{"formula": "TbRb5O4", "sg": "Pmmn", "xc": "PBEsol, with HSE06's band energies", "acoustic phonons' share of the electrons' resistance, to the nearest 5% [%]": 0.00, "momentum relaxation time of electrons [fs]": 9, "electron mobility from full matrix elements, along the best axis [cm²/(V s)]": 37, "size of the Seebeck coefficient with 10¹⁸ electrons per cm³, by that model [μV/K]": 360, "electrons' density-of-states mass on HSE06's bands [mₑ]": 0.45, "weighted electron mobility, the mobility times the density-of-states mass to the power 3/2 [cm²/(V s)]": 10}